First-principles data

MACE-MPA-0 (machine-learned potential) gives AgLiCs2BrCl3 (space group Pmm2, no. 25) an E_form of -1.63 eV atom⁻¹.
MACE-MPA-0 (machine-learned potential) predicts that intermetallic Sc2RuAl3 (space group P63/mmc, no. 194) has an E_form of -0.65 eV atom⁻¹.
DFT (LDA) predicts that Hf3Zr3FeBi2 (space group P-62m) (remark: doubtful: it includes the strain energy of another functional's geometry) has an E_form of -0.38 eV atom⁻¹.
DFT (LDA) gives Co2GaGe2 (space group P-3m1) an E_form of -0.23 eV atom⁻¹.
DFT-r2SCAN predicts that intermetallic Hf2Ag7Au (space group Amm2, no. 38) has an E_form of 0.02 eV atom⁻¹.
DFT-HSE06 predicts that intermetallic Co4AgAl5 (space group P4/mmm, no. 123) (remark: doubtful: it includes the strain energy of another functional's geometry) has an E_form of -0.36 eV atom⁻¹.
DFT-HSE06 predicts that HgCdGeSiP4 (space group I-4, no. 82) has an E_form of -0.14 eV atom⁻¹.
rev-vdW-DF2 predicts that manganese palladium oxide (MnPd2O6) (space group P-31m, no. 162) has an E_form of -0.93 eV atom⁻¹.